Simulation summary

Task: estimate the ωB97M-V/SMD//B3LYP-D4 result for the second transition state in the aqueous cleavage of the Si-O bond of Si(OH)2-O in the ring Si(OH)2O(SiH2O)2 (a cluster model of strained SiO2) by HF2⁻ with NH4⁺ (3 further explicit waters, etchant at 1 mol/L, its parts already together, associative path; at this point: Si-O breaks and 2 H transfers).
Answer: Wiberg bond order between the central Si and the leaving O 0.24, IAO charge on the central Si atom 1.94 e and leaving O atom charge (IAO) -1.00 e

Task: estimate the PBEsol on HSE06 geometries result for a beryllium substitutional neighboring a nitrogen substitutional in diamond (carbon) (charge 0, spin 1/2, about Cs symmetry, nucleus: N with 3 C at 1.50 to 1.51 Å and 1 Be at 1.62 Å, part of the defect, 2.75 Å from the atom with the most spin).
Answer: isotropic part of the nitrogen-14 hyperfine tensor -1.35 MHz, nitrogen-14 anisotropic hyperfine parameter (A∥ − a)/2 0.34 MHz, ¹⁴N nuclear quadrupole coupling constant -4.90 MHz and Voronoi spin population of the atom 0.004 electrons

Q: What does DFT (LDA) give for α-In2Se3-type AlInSe2Te monolayer, atomic planes Se/Al/Te/In/Se from bottom to top (a polar form but with AbBaC stacking, lattice not re-relaxed but taken from the polar form, the one with its fourfold metal below) (remark: not checked against measurements; rough, as the gap is nearly or fully closed; the gap closes away from the polar form, so it's sensitive to the k-mesh; the polar form is unstable)?
A: The E − E_polar is -14.61 meV per 5-atom cell.

Task: estimate the DFT-HSE06 result for N on S's site next to N on S's site in 2H-MoS2 [P63/mmc] (2H polytype, at the measured lattice, charge 0, D3h symmetry) (remark: the structure may be metastable in r2SCAN).
Answer: nitrogen–nitrogen bond distance in the defect centre 1.489 Å